- MnNaCs2H6(11-20) slab (P-3m1, trigonal), 9.3 Å thick film: r2SCAN+rVV10 EA 1.51 eV
- InCuCoSc (F-43m, cubic), neutral Co-on-In antisite defect, 32-atom supercell, referenced to the pure elements: DFT (PBEsol) E_form 0.89 eV
- Pd2PtAl (C2/m, monoclinic): HSE06 hybrid DFT volume per atom 14.5 Å3/atom
- ZnPd4Ca2Sb3 (P-4m2, tetragonal), neutral Pd vacancy (site 1 of 3), 30-atom simulation cell: AM05 DOS near E_F (about ±0.4 eV) 0.447 states/eV per atom
- Y2ZrZn3 (P-3m1): r2SCAN meta-GGA DOS near E_F (about ±0.2 eV) 0.877 states/eV per atom
- CaRuAsF (P4/nmm), (100) surface, 4.0 Å film: DFT (PBEsol) ionisation energy 4.21 eV
- ordered Cd0.5Zn0.5Se0.5Te0.5 (I212121, orthorhombic), neutral Te self-interstitial, 32-atom simulation cell: DD-r2SCANH calculated widest DOS gap near the Fermi level E_F 1.195 eV, calculated energy of the lowest unoccupied state relative to the highest occupied state 1.195 eV
- Al2Co3Si(110) slab (P4/mmm, tetragonal), 5.9 Å thick film: DFT (PBEsol) DOS near E_F (about ±0.2 eV) 0.552 states/eV per atom, spin polarization P close to the Fermi level -1.52 %, largest on-site spin moment 0.156 μB